Computed values

BiNaS2 (No. 166), (11-20) surface plane, 16.1 Å thick film
functional: PBE+D3(BJ)
remark: doubtful: it includes the strain energy of another functional's geometry
surface energy: 0.70 J/m2

Pd5Ca (No. 191), Ti atom occupying a Ca lattice site (Ti_Ca), doped at 1 in 6, biaxially strained by +1.6% in the (0001) plane
functional: r2SCAN
remark: doubtful: it includes the strain energy of another functional's geometry
substitution energy: 1.76 eV

AgKGeF6 (No. 216), In atom occupying a Ge lattice site (In_Ge), site fraction 1/4
functional: PBE+D3(BJ)
remark: doubtful: it includes the strain energy of another functional's geometry
substitution energy: 1.12 eV

TiTa2NbC4 (Cmmm), B substituting for C (next to 1 Nb, 4 Ta and 1 Ti), 12.5% B
functional: r2SCAN
density of states within about 0.4 eV of the Fermi level: 0.305 states/eV per atom

SnGe2Te3 (No. 8), neutral vacancy on the Te sublattice (V_Te) (site 3 of 3), 24-atom cell, chemical potentials of the pure elements
functional: r2SCAN
remark: doubtful: it includes the strain energy of another functional's geometry
defect formation energy: 2.39 eV

B2 AgSc (No. 221), (110) surface plane, 9.6 Å thick film
functional: PBEsol
mean distance to the nearest neighbour: 2.827 Å
distance between the film's outermost nuclei: 7.257 Å
shortest distance between two atoms: 2.807 Å

D023 ZrAl3 (I4/mmm), (100) surface, 4.0 Å film
functional: r2SCAN
work function: 3.96 eV
experiment: ZrAl3 (phase not stated): work function = 3.31 eV (1400 K, approximate)

Ga4TeSeS2 (No. 8), ultrathin sheet, 1-layer slab
functional: r2SCAN+D3(BJ)
hole mass (harmonic mean over directions): 0.212 m_e

GaIn2PAs2 (No. 44), (010) surface plane, 6.2 Å thick film
functional: PBE+D3
ionization energy: 4.74 eV

AlYLiSi2 (No. 44), (100) surface plane, 4.0 Å thick film
functional: PBE
calculated band gap: 0.00 eV

anhydrite (CaSO4), (100) surface plane, 10.5 Å thick film
functional: r2SCAN
electron affinity: 1.33 eV

Ge5Si (No. 146), As atom occupying a Si lattice site (As_Si) (site 2 of 2), site fraction 1/4
functional: r2SCAN
remark: doubtful: it includes the strain energy of another functional's geometry
substitution energy: 0.39 eV

Nb5HfN6 (No. 187), C atom occupying a N lattice site (C_N) (site 2 of 3), dopant: C, 5.56%
functional: vdW-DF-C09
density of states within about 0.4 eV of the Fermi level: 0.245 states/eV per atom

Li2PtSb (F-43m), (110) surface, 9.0 Å film
functional: r2SCAN
density of states within about 0.2 eV of the Fermi level: 0.272 states/eV per atom

LaB6 (No. 221), C atom occupying a B lattice site (C_B), site fraction 1/24
functional: WC
remark: doubtful: it includes the strain energy of another functional's geometry
substitution energy: 1.29 eV

BaC2N2S2 (No. 15), neutral vacancy on the N sublattice (V_N), 28-atom cell, chemical potentials of the pure elements
functional: rSCAN
remark: doubtful: it includes the strain energy of another functional's geometry
defect formation energy: 3.60 eV

1T-VTe2 (P-3m1)
functional: MACE-MPA-0 (machine-learned potential)
remark: doubtful: it includes the strain energy of another functional's geometry
energy of formation: -0.32 eV/atom

GaAl2N3 (P3m1), neutral Ga-on-Al antisite (site 1 of 2), 24-atom cell, from the pure elements
functional: SevenNet-l3i5 (machine-learned potential)
defect formation energy: 1.84 eV

SiGe5N8 (No. 166)
functional: revPBE+D3
hole mass (harmonic mean over directions): 0.781 m_e

HfSnO4 (Pnc2), (010) surface, 9.8 Å film
functional: PBE
calculated band gap: 2.31 eV

Al2RhRu (No. 123), (110) surface plane, 4.2 Å thick film
functional: PBEsol
work function: 4.85 eV

GaScIn2O6 (No. 146)
functional: PBEsol
mean electron mass: 0.29 m_e

C54 TiSi2 (Fddd), (001) surface, 6.4 Å film
functional: LDA
density of states within about 0.2 eV of the Fermi level: 0.921 states/eV per atom

Hf2TiN3 (P-3m1), neutral Hf vacancy, 24-atom cell
functional: PBEsol
density of states within about 0.4 eV of the Fermi level: 0.304 states/eV per atom

AlGaNP (No. 156), (11-20) surface plane, 8.6 Å thick film
functional: PBEsol
electron affinity: 3.92 eV

Zr2SiGeO8 (No. 82)
functional: PBEsol
lattice constant a: 4.803 Å
lattice constant c: 10.51 Å

luzonite-type In3GaAs4 (P-43m), neutral In vacancy, 32-atom cell
functional: LDA
remark: doubtful
net spin moment of the cell: 0.111 μB
largest spin moment on one atom: 0.006 μB

ZrHfO4 (No. 88), (110) surface plane, 5.3 Å thick film
functional: LDA
mean distance to the nearest neighbour: 2.048 Å
distance between the film's outermost nuclei: 4.465 Å
shortest distance between two atoms: 1.969 Å

Zn5S3SeTe (No. 44), neutral Se antisite on the S site (Se_S) (site 2 of 3), 30-atom cell, chemical potentials of the pure elements
functional: PET-OMat-S (machine-learned potential)
defect formation energy: 0.20 eV

CdMgCl2Br2 (No. 8)
functional: PET-OMAD-S+D3(BJ) (machine-learned potential)
bulk modulus: 24 GPa

BN (No. 187), ultrathin sheet, N = 5 layers
functional: rSCAN
ionization energy: 6.08 eV

Ta4C3 (R3m)
functional: LDA
density of states within about 0.4 eV of the Fermi level: 0.319 states/eV per atom